Calculated properties

DFT-r2SCAN run on GdCoSi3 in I4mm, (100)-oriented surface, top layer GdCoSi3, then GdCoSi3 finished: surface energy = 1.36 J/m2